First-principles data

BeMn<sub>3</sub>Se<sub>4</sub> in P-43m, cubic
functional: r2SCAN meta-GGA
remark: not the ground state
heat of formation: -0.87 eV atom⁻¹

In<sub>3</sub>Mg<sub>2</sub>Y in Cmmm, orthorhombic
functional: PET-OMAD-S (machine-learned potential)
heat of formation: -0.34 eV atom⁻¹

PbSe<sub>8</sub>Sn<sub>5</sub> in C2/m, monoclinic
functional: MACE-MPA-0 (machine-learned potential)
remark: doubtful: it includes the strain energy of another functional's geometry
heat of formation: -0.39 eV atom⁻¹

corundum-type O<sub>3</sub>Ti<sub>2</sub> in R-3c, rhombohedral
functional: LAK
remark: doubtful: it includes the strain energy of another functional's geometry
heat of formation: -3.20 eV atom⁻¹
measured: formation enthalpy = -1518 kJ/mol (298 K)